{"compound": "amorphous In-Zn-O with In:Zn = 1:2", "system": "O atom (bonded to 2 In and 2 Zn; 3.57 Å from the defect) at an O vacancy with one H 2.4 Å away (charge -1; as H on metal; the missing O was bonded to 2 In and 2 Zn; the metals nearest to the vacant site are In at 1.8 Å, Zn at 2.2 Å, In at 2.4 Å, Zn at 2.4 Å and Zn at 3.5 Å)", "method": "r2SCAN", "remark": "such values missed their lab check; a learned potential made the glass; it may ionize in a larger cell; metals trap two of the electrons, and in HSE06 such forms are almost never as stable as charge +1", "quadrupole coupling C_Q of ¹⁷O [MHz]": -1.28, "field-gradient asymmetry η": 0.24}
{"compound": "thermal ALD of NiSi on Ni/Si-terminated NiSi(010) (axes b < a < c) from NiCp2, then SiH4", "system": "doses: 10 Pa for 2 s then 100 Pa for 10 s, with 5 s purges", "method": "a mean-field microkinetic model on rev-vdW-DF2 (worse than guessing on published processes)", "remark": "this model missed its lab check; growth from the precursor alone may be false; the model has no sink for the precursor's carbon, so any that stays limits growth; no growth of NiSi, with solid SiC favoured; that may be false, as this functional puts deposition too far uphill; a gap in growth may be false, as a full layer can jam in the model", "net Ni growth per cycle (200 °C) [atoms/nm²]": 0.00, "net Si growth per cycle (200 °C) [atoms/nm²]": 0.00, "net Ni growth per cycle (300 °C) [atoms/nm²]": 0.00, "net Si growth per cycle (300 °C) [atoms/nm²]": 0.00}
{"compound": "Ga on Si's site near the interface of amorphous SiO2 on amorphous InGaZnO4", "system": "5.7 Å into the amorphous SiO2 from interface 2, at a site bonded to 4 O", "method": "r2SCAN", "remark": "one site in one model; involves a charge at which the stack's own anions bond to each other; the same calculation in HSE06 missed its lab check", "effective correlation energy U (charge 0) [eV]": -0.10}
{"compound": "amorphous In-Ga-O with In:Ga = 1:2", "system": "O atom (neighbours Ga at 1.84 Å (which has 5 O), Ga at 1.90 Å (5 O), In at 2.12 Å (6 O)), quenched, defect-free, sample ID 4, 1 eV broadening applied, energy calibrant: measured ZnO peak", "method": "LAK with a full core hole on r2SCAN geometries", "remark": "such values missed their lab check; a learned potential made the glass", "onset of the O K-edge absorption (where the cross-section reaches 0.25 Mb) [eV]": 532.32, "centroid of the O K-edge absorption (over 528 to 548 eV) [eV]": 539.03, "peak energy of the O K-edge absorption (1st of 2 peaks) [eV]": 534.1, "peak energy of the O K-edge absorption (2nd of 2 peaks) [eV]": 540.6}
{"compound": "gaseous HfCp2(OH)2", "system": "name: bis(cyclopentadienyl)dihydroxohafnium", "method": "binary-encounter-Bethe (BEB) theory on G0W0 levels//ωB97X-D3(BJ)", "remark": "not checked against measurements", "electron-impact ionization rate coefficient (Maxwellian electrons, kT = 2 eV) [m³/s]": 1.2e-15, "electron-impact ionization rate coefficient (Maxwellian electrons, kT = 3 eV) [m³/s]": 8.4e-15, "electron-impact ionization rate coefficient (Maxwellian electrons, kT = 5 eV) [m³/s]": 4.9e-14, "electron-impact ionization rate coefficient (Maxwellian electrons, kT = 10 eV) [m³/s]": 2.4e-13}
{"compound": "c-silicon", "system": "pair made of palladium on a lattice site and a hydrogen interstitial defect, minimum-energy configuration at every charge state", "method": "DD-r2SCAN", "relaxation volume (charge 0) [Å³]": 1.1, "slope of the formation energy with tensile biaxial strain in the (001) plane (charge 0, minimum over orientations) [meV/%]": -94, "slope of the formation energy with tensile biaxial strain in the (001) plane (charge 0, maximum over orientations) [meV/%]": 55, "slope of the formation energy with tensile strain under uniaxial stress along [110] (charge 0, minimum over orientations) [meV/%]": -98, "slope of the formation energy with tensile strain under uniaxial stress along [110] (charge 0, maximum over orientations) [meV/%]": 70}
{"compound": "cubic rhodium (Rh)", "space_group": "Fm-3m, cubic", "system": "atomic N_ads on the (111) face, step-bound N* with 1 Rh_edge, 1 Rh_terrace and 2 Rh_foot as bonded neighbors, 1 N* per 8.0 Å of close-packed B step (triangular microfacet), unreconstructed vicinal (332), 12.3 Å terraces", "method": "RPBE on rescaled PBEsol geometries", "remark": "not checked against measurements; a single point with large forces left, so relaxing it would change the energy", "energy relative to its best terrace site [eV]": 0.29}
{"compound": "monoclinic hafnium oxide", "space_group": "P21/c, monoclinic", "system": "pair made of hafnium-site tin and hafnium-site yttrium, charge +1, spin 1, about C1 symmetry, nucleus: Y with 7 O at 2.20 to 2.38 Å, part of the defect, 2.25 Å from the atom with the most spin", "method": "HSE06", "remark": "the isotropic part lacks core polarization", "isotropic ⁸⁹Y hyperfine coupling a [MHz]": -2.91, "axial ⁸⁹Y hyperfine coupling b (A∥ = a + 2b) [MHz]": -1.34}
{"compound": "In2O3 in the amorphous phase", "system": "O atom (bonded to 3 In; 3.44 Å from the defect) at an O vacancy (charge +2; the missing O was bonded to 3 In; nearest metals In at 2.2 Å, In at 2.4 Å, In at 2.6 Å, In at 3.0 Å and In at 3.4 Å)", "method": "r2SCAN", "remark": "not checked against measurements; a learned potential made the glass; without the cell's charged background, about 0.2 eV higher per unit of positive charge; with the core hole its sign may differ", "initial-state O 1s binding-energy shift (relative to its element's mean in the defect-free film) [eV]": -0.25, "initial-state O 1s binding-energy shift (relative to the same atom without the defect) [eV]": -0.02}
{"compound": "rutile tin dioxide", "space_group": "P42/mnm, tetragonal", "system": "oxygen-site carbon, total magnetization (μB): 0 for q = +6, 1 for q = +5", "method": "HISS", "remark": "it has rearranged away from the named sites; the same atoms are lower as another defect; one charge is never the lowest (negative U); an unsure charge correction; this method missed its lab check", "transition level above valence band (+6/+5) [eV]": 2.15, "transition level below conduction band (+6/+5) [eV]": 1.90}
{"compound": "zinc-blende gallium arsenide", "system": "arsenic-site fluorine, total magnetization (μB): 1 for q = +1, 0 for q = 0", "method": "r2SCAN", "remark": "one charge is never the lowest (negative U); it has rearranged away from the named sites; one vibration describes it poorly; such barriers missed their lab check, and real ones can be far lower", "classical capture barrier from the configuration-coordinate curves (electron capture at charge +1) [eV]": 0.01, "classical capture barrier from the configuration-coordinate curves (hole capture at charge 0) [eV]": 0.19}
{"compound": "wurtzite AlN", "space_group": "P63mc", "system": "Ga on Al's site next to Si on Al's site, in its lowest form at each charge", "method": "HSE06", "remark": "not checked against measurements", "lowest principal value of the elastic dipole (positive if it expands the crystal) (charge +1, Fermi level at the valence band top) [eV]": -6.1, "middle principal value of the elastic dipole (positive if it expands the crystal) (charge +1, Fermi level at the valence band top) [eV]": -5.8, "highest principal value of the elastic dipole (positive if it expands the crystal) (charge +1, Fermi level at the valence band top) [eV]": 4.8}
{"compound": "amorphous Ga-Zn oxide (Ga:Zn = 1:5)", "system": "Zn atom (bonded to 4 O; 3.33 Å from the defect) at an O vacancy holding one H (charge -1; as H on metal; the missing O was bonded to 1 Ga and 2 Zn; nearest metals Ga at 1.5 Å, Zn at 1.5 Å, Zn at 1.9 Å, Zn at 3.1 Å and Zn at 3.2 Å)", "method": "HSE06 on r2SCAN geometries", "remark": "such values missed their lab check; a learned potential made the glass; it may ionize in a larger cell; metals trap two of the electrons, and in HSE06 such forms are almost never as stable as charge +1", "quadrupole coupling C_Q of ⁶⁷Zn [MHz]": -26.5}
{"compound": "tetragonal Os2Al3", "space_group": "I4/mmm, tetragonal", "system": "free-standing [110] NW (diameter 0.63 nm), 10 atoms per unit cell, composition Al6Os4", "method": "RPBE on rescaled r2SCAN geometries", "remark": "this method missed its lab check on elements' work functions", "work function [eV]": 4.05}
{"compound": "wurtzite GaN with Zn on 25% of the cation sites and Sn on 25% of the cation sites", "system": "stress-free, one quasi-random Ga24Zn12Sn12N48 cell", "method": "PBEsol", "remark": "not checked against measurements", "lattice constant a [Å]": 3.278, "lattice constant c [Å]": 5.327}
{"compound": "bare W(110)", "system": "surface W atom (bonded to H and 10 W, and to Si of the adsorbate; level with the adsorbate-free surface's top heavy atom; one of 3 alike) beside the adsorbed product of the step SiH3* → SiH2* + H* (earlier: SiH4 dissociates at its bond to H), coverage 0.88 per nm²", "method": "r2SCAN ΔSCF on r2SCAN+rVV10 geometries", "remark": "its lab check passed, but had no case like this; the product may have lower forms", "core-level W 4f7/2 binding energy (from the Fermi level, calibrated to one measured line) [eV]": 31.17, "core-level W 4f7/2 binding-energy shift (relative to the substrate's own line) [eV]": -0.22, "initial-state part of the W 4f7/2 shift (relative to the substrate's own line) [eV]": -0.11, "final-state (screening) part of the W 4f7/2 shift (relative to the substrate's own line) [eV]": -0.11}
{"compound": "Ga2O3 in the amorphous phase", "system": "O atom (bonded to 3 Ga; 3.23 Å from the defect) at an O vacancy with one H 3.0 Å away (charge -1; as H on metal; the missing O was bonded to 3 Ga; the metals nearest to the vacant site are Ga at 1.0 Å, Ga at 1.8 Å, Ga at 2.5 Å, Ga at 3.0 Å and Ga at 3.2 Å)", "method": "HSE06 on r2SCAN geometries", "remark": "such values missed their lab check; a learned potential made the glass; metals trap two of the electrons; includes a lasting rearrangement of the glass; the sign means little, as η is near 1", "quadrupole coupling C_Q of ¹⁷O [MHz]": 4.44}
{"compound": "MoC", "space_group": "P-6m2", "system": "Ag migration by the vacancy mechanism, on Mo's site, paired with a vacancy of Mo", "method": "optB86b-vdW on r2SCAN geometries", "remark": "not checked against measurements; activation energies built on it missed their lab check", "migration barrier (within the (001) plane) [eV]": 3.39, "upper bound on the migration barrier (in all three dimensions) [eV]": 3.69, "top of the highest hop in which the guest moves (above the lowest guest-vacancy pair) [eV]": 2.58}
{"compound": "aqueous conversion of [Hf(HPO4)(H2PO4)(OH)3(H2O)]²⁻ (distorted octahedral, singlet, ligand bound by 2 phosphoryl O, protonated at phosphoryl O ×3) to [Hf(H2PO4)2(OH)4]²⁻ (octahedral, singlet, ligand bound by 2 phosphoryl O, protonated at phosphoryl O ×4)", "system": "balanced by liquid water; ligand, in any protonation state: phosphate", "method": "r2SCAN-D4/SMD//B3LYP-D4 with no outer waters", "remark": "not checked against measurements", "standard Gibbs energy change at 25 °C [kJ/mol]": 5.2}
{"compound": "low-density amorphous InGaZnO4 (5.53 g/cm³)", "system": "H atom (neighbours In at 1.68 Å (which has 3 O); nearest O at 2.36 and 2.58 Å) at an O vacancy with one H 2.4 Å away (charge 0; as H on metal; the missing O was bonded to 2 In and 1 Zn; the metals nearest to the vacant site are In at 1.9 Å, In at 2.3 Å, Zn at 2.4 Å, In at 3.2 Å and Zn at 3.3 Å)", "method": "r2SCAN", "remark": "not checked against measurements; a learned potential made the glass; this form is never the stable one in HSE06", "isotropic ¹H hyperfine coupling [MHz]": 74.8, "principal ¹H hyperfine value (smallest in size) [MHz]": 73.5, "principal ¹H hyperfine value (middle in size) [MHz]": 73.6, "principal ¹H hyperfine value (largest in size) [MHz]": 77.3}
{"compound": "amorphous In-Zn-O with In:Zn = 1:1", "system": "O atom (bonded to 2 In and 2 Zn; 3.50 Å from the defect) at interstitial H (charge -1; as a hydroxyl; nearest metals In at 2.2 Å, Zn at 2.3 Å, Zn at 2.3 Å, Zn at 2.5 Å and Zn at 2.8 Å)", "method": "r2SCAN", "remark": "such values missed their lab check; a learned potential made the glass; it may ionize in a larger cell; metals trap two of the electrons, and in HSE06 such forms are almost never as stable as charge +1", "quadrupole coupling C_Q of ¹⁷O [MHz]": -3.15, "field-gradient asymmetry η": 0.48}
{"compound": "gaseous Mo(NtBu)2Me2", "system": "name: bis(tert-butylimido)dimethylmolybdenum", "method": "binary-encounter-Bethe (BEB) theory on G0W0 levels//ωB97X-D3(BJ)", "remark": "not checked against measurements", "peak total electron-impact ionization cross section [Å²]": 40.8, "electron energy at the peak of the ionization cross section [eV]": 72}
{"compound": "amorphous In-Ga-O with In:Ga = 1:5", "system": "O atom (bonded to 1 In and 2 Ga at 1.82 to 2.16 Å), non-defective cell, melt-quench realization 7", "method": "r2SCAN with semicore states", "remark": "such values missed their lab check; a learned potential made the glass", "quadrupole coupling C_Q of ¹⁷O [MHz]": 5.76}
{"compound": "monoclinic zirconia", "space_group": "P21/c, monoclinic", "system": "pair made of oxygen-site carbon and zirconium-site yttrium, charge 0, spin 1/2, on the O site with 3 Zr at a mean 2.09 Å, about C1 symmetry, nucleus: Zr with 6 O at 2.09 to 2.31 Å and 1 C at 2.25 Å, 2.25 Å from the atom with the most spin", "method": "PBEsol on HSE06 geometries", "quadrupole coupling eQVzz/h of ⁹¹Zr [MHz]": -28.3, "net spin on the atom (in its Voronoi cell) [electrons]": 0.025}
{"compound": "amorphous multicomponent oxide with In, Ga and Zn cations in a mole ratio of 3:2:1", "system": "Zn atom (neighbours O at 1.94, 1.96 and 2.04 Å; nearest metal Ga at 2.55 Å; 1.87 Å from the defect) at an O vacancy holding one H (charge 0; as H on metal; the missing O was bonded to 1 In, 1 Ga and 2 Zn; nearest metals Zn at 1.9 Å, Ga at 1.9 Å, Zn at 2.4 Å, In at 2.4 Å and Ga at 2.6 Å)", "method": "r2SCAN", "remark": "a learned potential made the glass; this form is never the stable one in HSE06", "net s spin on the atom (in its PAW sphere) [electrons]": 0.042, "net p spin on the atom (in its PAW sphere) [electrons]": 0.055, "net d spin on the atom (in its PAW sphere) [electrons]": 0.025}
{"compound": "aqueous-phase Si–N bond scission via acidic hydrolysis with H3O⁺ at the SiF2-NH site of a SiF2NH(SiH2NH)3 ring cluster representing silicon nitride", "system": "3 additional explicit water molecules, 1 M etchant, associative mechanism", "method": "r2SCAN-D4/SMD//B3LYP-D4", "remark": "this method missed its lab check; the change with temperature is unreliable; ωB97M-V's Si-N barriers are far below those from measured etch rates", "log10 of the Eyring rate per bond in s⁻¹ (80 °C, 1 mol/L of etchant)": 3.6, "log10 of the Eyring rate per bond in s⁻¹ (160 °C, 1 mol/L of etchant)": 3.7}
{"compound": "β-phase Si3N4(0001) with 6.0 Si-H and 6.0 NH per square nanometre", "system": "etch step (*N)2(*NH)SiH + HF(g) + NH3(g) → (*N)(*NH)SiHF + *NH + NH3(g) (HF breaking the Si-N back bond (to *N), with NH3 as the proton's relay), supercell cross-section 1.50 nm²", "method": "HSE06-D3(BJ)//r2SCAN+rVV10 with a CCSD(T) cluster correction", "remark": "not checked against measurements", "co-adsorption energy of both molecules before reaction (negative if bound) [eV]": -0.96, "reaction energy (from the separated reactants to the separated products) [eV]": 0.07, "reaction energy (from the separated reactants to the adsorbed products, before desorption) [eV]": -0.23}
{"compound": "amorphous In-Zn oxide (In:Zn = 1:5)", "system": "O atom (bonded to 4 Zn at 1.89 to 1.98 Å), defect-free, quenched sample 4", "method": "r2SCAN with semicore states", "remark": "such values missed their lab check; a learned potential made the glass", "quadrupole coupling C_Q of ¹⁷O [MHz]": -2.19}
{"compound": "unmodified RuAl (110) surface", "system": "ordered monolayer of the alkyne C6H10 (R-C≡CH → RCC* + ½ H2, R = butyl), 3.99 molecules per square nanometre, with 1 in the computational cell", "method": "rev-vdW-DF2", "remark": "this kind of calculation missed its lab check; r2SCAN+rVV10's magnetism here may be an artefact; such changes were mostly too negative", "change in work function on coating [eV]": -0.76}
{"compound": "the reaction Si2H6* → 2 SiH3* on Mo(321) precovered with 5.4 Si per nm²", "system": "1.11 nm² cell", "method": "harmonic transition-state theory on optB88-vdW//rev-vdW-DF2", "remark": "the same calculation in rev-vdW-DF2 missed its lab check on clean surfaces' barriers; the barrier may be far too high, as the top wasn't joined to the reactant; no saddle, as the path falls straight to the products; further bonds break past the saddle", "log10 of the reaction probability per collision from the gas (300 °C)": 0.0}
{"compound": "Si(OH)3-NH2 + NH3 reaction in water (Si–N bond breaking, silicon nitride cluster model)", "system": "3 additional explicit water molecules, 1 M etchant, associative mechanism", "method": "LC-ωPBE-D3(BJ)/SMD//B3LYP-D4", "remark": "this method missed its lab check; ωB97M-V's Si-N barriers are far below those from measured etch rates", "Gibbs energy barrier at 25 °C (largest rise from the reactants or any minimum reached first) [kJ/mol]": 53.6, "log10 of the Eyring rate per bond in s⁻¹ (25 °C, 1 mol/L of etchant)": 3.4}
{"compound": "gas-phase protonolysis TS for SiCl(CH3)3 + CH3SH → SiCl(CH3)2(SCH3) + CH4", "system": "on the singlet surface", "method": "ωB97X-D3(BJ)", "H-C distance (forming bond) [Å]": 1.29, "H-C Mayer bond order (forming bond)": 0.45}